Simulation summary

r2SCAN gives TlSrSCl (R3m) a mass per unit volume of 4.781 g/cc, a mean NN distance of 2.979 Å, a unit-cell edge length a of 4.294 Å, a unit cell dimension c of 23.46 Å and an average nearest-neighbor distance at the 6-coordinate Tl site of 3.404 Å.
r2SCAN gives CoGe2 (I4/mcm) a c-axis resistivity–mean free path product of 17.24 10⁻¹⁶ Ω m².
WC predicts that LiCaYF6 (P3) has a volume per atom of 11.3 Å3/atom.
PET-MAD-S 1.6 (machine-learned potential) predicts that Ga2AlBP4 (P3m1) (-1.5% biaxial strain in the (10-10) plane) (remark: without LO-TO splitting) has an ω_max(Γ) of 715 1/cm.